Calculated properties

Task: estimate the DFT-r2SCAN result for the C3≡Si• center with its central Si replaced by N near the polar-face 4H-SiC/SiO2 interface (depth 0.8 Å in the 4H-SiC, SiO2 on Si-face (0001), interface 1) (remark: one site in one model; shallow levels aren't counted).
Answer: equilibrium charge state for EF = E_VBM of 4H-SiC 1 e and q(EF = EC), 4H-SiC 0.00 e